First-principles data

When Ru5FeTa2B2 (P4/mbm) is calculated with r2SCAN, the elastic stiffness constant C11 is 481 GPa, the elastic stiffness constant C12 is 208 GPa, the elastic stiffness constant C13 is 183 GPa, the elastic stiffness constant C33 is 501 GPa, the elastic stiffness constant C44 is 161 GPa and the elastic stiffness constant C66 is 165 GPa.